DFT results

Formula & Symmetry & Method & m*$_{DOS}$ (electrons) [m_0] & Conduction band effective density of states N$_c$ at 300 K [cm^-3] & Splitting between the lowest and second-lowest conduction bands [eV] & Hole effective mass m$_h$* [m_0] & Hole DOS mass m$_{dh}$ [m_0] & 300 K effective density of valence-band states N$_V$ [cm^-3] \\
\hline
K$_2$HgTiS$_4$ & I$\bar{4}$ & r²SCAN+rVV10 & 0.72 & 1.5e+19 & 0.83 & 2.0 & 5.7 & 3.4e+20 \\